Formula & Case & Functional & Remark & Shortest bond length O-H [Å] & Longest bond length O-H [Å] & Bond length O-Hf [Å] & Hydrogen-bond length from H to its acceptor (donated to O) [Å] & Hydrogen-bond length from H to its acceptor (donated to Cl) [Å] \\
\hline
amorphous HfO2 with 6.7 OH per nm² & surface O atom (bonded to 2 H and Hf; donating an H bond to Cl, donating an H bond to O; 1.2 Å below the adsorbate-free surface's top heavy atom) beside intact adsorbed AlCl3, coverage 0.84 per nm² & r²SCAN+rVV10 & one small patch, and a learned potential made the glass; a bond of the surface opens & 0.98 & 1.03 & 2.14 & 1.53 & 2.12 \\